formula & space group & theory & volume per atom [Å3/atom] \\
\hline
K3CeSb2O6 & P-3m1 & r²SCAN+U & 19.8 \\